Formula & Case & Functional & Remark & Result \\
\hline
a free-standing (101) film of 5 cation layers cut from tetragonal (P42/nmc) ZrO2 & indexed on a 3.6 × 3.6 × 5.2 Å cell, with 2 × (O replaced by 2 F) on each face per 45 Å² cell & r2SCAN on r2SCAN+rVV10 geometries & not checked against measurements & surface energy (mean of both faces, relative to the crystal and free HF and H2O at 0 K) -0.34 J/m2; energy relative to the bulk monoclinic (P21/c) phase and free HF and H2O at 0 K -17.1 meV per cation; energy of the crystal that it was cut from relative to the bulk monoclinic (P21/c) phase 79.8 meV per cation; energy change from the bare film (per O replaced by 2 F, taking up HF and giving off H2O, negative if favorable) -2.242 eV; magnitude of the difference between its faces' vacuum levels 0.00 eV \\
free-standing (110) slab of polar orthorhombic (Pca21) Hf$_{0.5}$Zr$_{0.5}$O$_{2}$ with 8 cation layers & [001] polar axis, layer-by-layer Hf/Zr ordering, biaxial strain ε = -1.5%, adsorbate-free & HSE06 on r2SCAN+rVV10 geometries & not checked against measurements & surface energy (mean of both faces, relative to the equally strained crystal) 1.67 J/m2; energy relative to the bulk monoclinic (P21/c) phase without strain 553.5 meV per cation; energy of the equally strained crystal that it was cut from relative to the bulk monoclinic (P21/c) phase without strain 89.2 meV per cation; magnitude of the difference between its faces' vacuum levels 0.01 eV \\
a free-standing (101) film of 5 cation layers cut from tetragonal (P42/nmc) HfO2 & indexed on a 3.6 × 3.6 × 5.2 Å cell, 2×1 cell, bare & one-shot HSE06 on r2SCAN+rVV10 orbitals and geometries & not checked against measurements & surface energy (mean of both faces) 1.20 J/m2; energy relative to the bulk monoclinic (P21/c) phase 490.8 meV per cation; energy of the crystal that it was cut from relative to the bulk monoclinic (P21/c) phase 155.5 meV per cation \\